* Fe3SiO in Cmcm: HSE06 magnetization M 1.91 Bohr magnetons per atom
* TiCoGe in P-62m, +0.8% uniaxial strain along [0001]: r2SCAN magnetization M 0.15 Bohr magnetons per atom
* MnTiCl6 in R-3, +3.38% shear strain between [11-20] and [0001]: LDA magnetization M 0.62 Bohr magnetons per atom
* Zn4MnSe4Te in I-4, on the lattice of Cd4MnSe4Te: PBEsol+U magnetization M 0.50 Bohr magnetons per atom
* MnRhAs in P-62m, spins up-up-down: r2SCAN magnetization M 0.43 Bohr magnetons per atom
* V2CrRh9 in P4/mmm, on the lattice of V2CrCo9: r2SCAN magnetization M 0.11 Bohr magnetons per atom
* FeCo2Pt5 in Cmmm: HISS magnetization M 1.24 Bohr magnetons per atom
* RhCu3Pd2 in P4/mmm: r2SCAN magnetization M 0.17 Bohr magnetons per atom
* MgLa2CrO6 in R-3, +1.6% biaxial strain in the (0001) plane: WC magnetization M 0.20 Bohr magnetons per atom
* CoAs2O6 in P-31m: r2SCAN magnetization M 0.33 Bohr magnetons per atom
* Pd2Co3Ni2 in R3m, -3% biaxial strain in the (11-20) plane, other dimensions held: r2SCAN magnetization M 1.09 Bohr magnetons per atom
* K2BaMnV2O8 in P-3m1, +2% biaxial strain in the (11-20) plane, other dimensions held: HSE12 magnetization M 0.36 Bohr magnetons per atom
* SrYFe2O5 in P4/mmm: r2SCAN+rVV10 magnetization M 0.94 Bohr magnetons per atom
* Fe3As2O8 in P-1: HSE06 magnetization M 0.92 Bohr magnetons per atom
* CoNiAl in I4mm: AM05+SOC magnetization M 0.24 Bohr magnetons per atom
* alpha-NiMoO4, +2.4% biaxial strain in the (100) plane, other dimensions held: HSE06 magnetization M 0.33 Bohr magnetons per atom